Computed values

CaIr2SiGe (P4/nmm), (100) surface, 6.2 Å film
functional: DFT-LDA
D(E) averaged from about 0.2 eV below to about 0.2 eV above E_F: 0.521 states/eV per atom

Co3Ag2Al (C2/m)
functional: WC
D(E) averaged from about 0.2 eV below to about 0.2 eV above E_F: 0.851 states/eV per atom
degree of spin polarisation around E_F: -57.69 %
largest on-site spin moment: 1.707 Bohr magnetons

Mn2AsSb (P-6m2, No. 187)
functional: DFT-LDA
D(E) averaged from about 0.2 eV below to about 0.2 eV above E_F: 0.723 states/eV per atom
average v_F: 3.529 10⁵ m/s
degree of spin polarisation around E_F: -13.99 %
largest on-site spin moment: 3.135 Bohr magnetons

LaYAgAl (F-43m, No. 216), (1 1 0) surface, 10.4 Å slab
functional: r²SCAN
D(E) averaged from about 0.2 eV below to about 0.2 eV above E_F: 0.855 states/eV per atom

Ti2FeCoSb2 (I-42d, No. 122), (1 1 0) surface, 8.3 Å slab
functional: GAM
D(E) averaged from about 0.2 eV below to about 0.2 eV above E_F: 0.616 states/eV per atom
degree of spin polarisation around E_F: -46.99 %
largest on-site spin moment: 2.252 Bohr magnetons

Zr2BN (Cmcm), (100) surface, 8.3 Å film
functional: GGA-PBEsol
D(E) averaged from about 0.2 eV below to about 0.2 eV above E_F: 0.533 states/eV per atom

SrN (C2/m, No. 12), (0 0 1) surface, 19.9 Å slab
functional: HSE
D(E) averaged from about 0.2 eV below to about 0.2 eV above E_F: 0.373 states/eV per atom

Sr6Rh2Ag (P-31m), (10-10) surface, 12.7 Å film
functional: r²SCAN
D(E) averaged from about 0.2 eV below to about 0.2 eV above E_F: 0.656 states/eV per atom

Pd2Au2Al (I4/mmm), (110) surface, 8.2 Å film
functional: HSE
D(E) averaged from about 0.2 eV below to about 0.2 eV above E_F: 0.201 states/eV per atom

TaVGe (Pnma, No. 62), (0 1 0) surface, 6.8 Å slab
functional: MGGAC
D(E) averaged from about 0.2 eV below to about 0.2 eV above E_F: 0.578 states/eV per atom

Pd2P (Fm-3m, No. 225), (1 1 1) surface, 9.8 Å slab
functional: GGA-PBEsol
D(E) averaged from about 0.2 eV below to about 0.2 eV above E_F: 0.582 states/eV per atom

HfWO4 (Cmmm, No. 65), (1 0 0) surface, 6.8 Å slab
functional: r²SCAN
D(E) averaged from about 0.2 eV below to about 0.2 eV above E_F: 0.313 states/eV per atom

CoPt (P4/nmm)
functional: GGA-PBEsol
D(E) averaged from about 0.2 eV below to about 0.2 eV above E_F: 0.997 states/eV per atom
average v_F: 3.767 10⁵ m/s
degree of spin polarisation around E_F: -50.12 %
largest on-site spin moment: 1.855 Bohr magnetons
observed: CoPt (CuAuI type, P4/mmm): ordered moment 1.6 μB (for Co, atomically ordered)

Nb8Pd (Fmmm, No. 69), (0 0 1) surface, 6.9 Å slab
functional: r²SCAN
D(E) averaged from about 0.2 eV below to about 0.2 eV above E_F: 1.255 states/eV per atom

AgCu4Al2 (I4/mmm, No. 139), (1 0 0) surface, 4.5 Å slab
functional: r2SCAN+D3(BJ)-ATM
remark: doubtful
D(E) averaged from about 0.2 eV below to about 0.2 eV above E_F: 0.422 states/eV per atom

MgScIrNi (F-43m), (110) surface, 8.8 Å film
functional: r2SCAN+rVV10
D(E) averaged from about 0.2 eV below to about 0.2 eV above E_F: 0.411 states/eV per atom

ScAu2Zn2Ga (P-3m1, No. 164), (10-10) surface, 11.6 Å slab
functional: GGA-PBEsol
D(E) averaged from about 0.2 eV below to about 0.2 eV above E_F: 0.379 states/eV per atom

Co3Pt2Ni4, thin film exposing the (100) face, thickness ≈ 11 Å, indices referred to the ordered cell, Fe substituted for the outermost Ni
functional: GGA-PBEsol
D(E) averaged from about 0.2 eV below to about 0.2 eV above E_F: 1.126 states/eV per atom
degree of spin polarisation around E_F: -64.45 %
largest on-site spin moment: 3.072 Bohr magnetons

BaSr2Zn, thin film exposing the (110) face, thickness ≈ 8 Å, indices referred to the ordered cell, Ca substituted for the outermost Ba
functional: GGA-PBEsol
remark: doubtful
D(E) averaged from about 0.2 eV below to about 0.2 eV above E_F: 1.153 states/eV per atom

In2AlPAs2 (P-3m1)
functional: r²SCAN
D(E) averaged from about 0.2 eV below to about 0.2 eV above E_F: 0.465 states/eV per atom

SrAu2P (I-4m2, No. 119), (1 0 0) surface, 4.3 Å slab
functional: HSE
D(E) averaged from about 0.2 eV below to about 0.2 eV above E_F: 0.451 states/eV per atom

ZrNbNiSi2 (C2/m)
functional: optB88-vdW
D(E) averaged from about 0.2 eV below to about 0.2 eV above E_F: 0.506 states/eV per atom

ScPdAu4, thin film exposing the (010) face, thickness ≈ 9 Å, indices referred to the ordered cell, Ag substituted for the outermost Au
functional: vdW-DF3-opt2
D(E) averaged from about 0.2 eV below to about 0.2 eV above E_F: 0.518 states/eV per atom

La3Bi2Se, (10-10) film, about 12 Å thick (on the ordered crystal's own axes), with Sb for the outermost Bi
functional: GGA-PBEsol
D(E) averaged from about 0.2 eV below to about 0.2 eV above E_F: 0.724 states/eV per atom